Computed values

DFT-PBEsol gives a substitutional O impurity at the N site in Al2 N1 P1 [#160] (1/7 substitution) a theoretical ε(lowest unoccupied) − ε(highest occupied) of 0.000 eV.
PBE+D3(BJ) gives an isolated sheet of Sb2 Te3 [#166] (3-layer-thick film) (remark: doubtful: the gap is so narrow that the bands may be inverted) an electron band mass of 0.09 m_0.
DFT (r2SCAN) gives a neutral native Co interstitial in CaF2-type CoSi₂ (24-atom simulation cell) a density of states N(E) averaged over approximately EF ± 0.4 eV of 0.319 states/eV per atom.
DFT-PBE predicts that the (010) surface of HfTiO4 [P21212] (7.6 Å film) has an E_vac − E_CBM of 3.82 eV.
r²SCAN+D4 predicts that an isolated sheet of In1 Se1 has an E_vac − E_CBM of 4.09 eV.
hybrid DFT (HSE06) predicts that Al4 As6 Ga1 In1 [#156] has a theoretical bandgap energy of 1.41 eV.
DFT (LDA) predicts that a sheet of HfTiSe4 (remark: doubtful) has a density of states N(E) averaged over approximately EF ± 0.4 eV of 0.206 states/eV per atom.
DFT-PBEsol gives ordered Ga₀.₆Al₀.₄N [#8] an a of 10.43 Å, a b lattice parameter of 3.147 Å, a lattice constant c of 7.705 Å, a theoretical density of 5.028 g/cc, an average nearest-neighbor distance of 1.907 Å and a β (conventional cell) of 119.5 deg.
DFT (r2SCAN) predicts that a substitutional As impurity at the Ge site (site 2 of 2) in ordered Ge₀.₂₅Si₀.₇₅ [#8] (12.5% As substitution) has an a of 13.90 Å, a b lattice parameter of 3.940 Å, a lattice constant c of 6.303 Å, an average distance from the impurity site to the 4 nearest atoms of 2.404 Å and a relative change in volume per atom of -0.177 %.
DFT-PBE predicts that Al6 Hf1 Nb1 [#12] has an a of 9.612 Å, a b lattice parameter of 3.891 Å and a lattice constant c of 7.801 Å.
DFT-PBEsol predicts that a neutral Si antisite on the Sn site (next to 2 Si and 2 Sn) in ordered Sn₀.₃₇₅Si₀.₆₂₅ [#1] (32-atom simulation cell) has an average outward displacement of the defect's nearest neighbors of -0.182 Å and a maximum host-atom displacement of 0.192 Å.
HSE06@PBE predicts that the (11-20) surface of Zn2SSe [P3m1] (3.9 Å film) has a theoretical Eg^dir of 3.932 eV.
PET-MAD-S 1.6 (machine-learned potential) predicts that Al2 As2 In3 Sb3 [#44] has a GH of 25.84 GPa, a polycrystalline Young's modulus (Hill) of 66.49 GPa, a Poisson's ratio (Voigt–Reuss–Hill average) of 0.286, a hardness (Vickers, empirical estimate) of 3.902 GPa, a longitudinal sound velocity vl (polycrystalline) of 4.121 km/s and a polycrystalline transverse sound velocity of 2.254 km/s.
DFT (r2SCAN) predicts that the neutral B interstitial in C2 Sc1 Ta1 [#166] (28-atom cell, chemical potentials of the pure elements) (remark: doubtful: it includes the strain energy of another functional's geometry) has an E_form of 2.40 eV.
PBEsol+D3(BJ) predicts that an isolated sheet of 4H-PbI₂ [#186] (1 monolayer) has a mh* (harmonic average over directions) of 1.326 m_0.
SevenNet-l3i5 (machine-learned potential) gives Hf4 O20 S3 Te1 [#6] a V/N of 16.5 A^3/atom.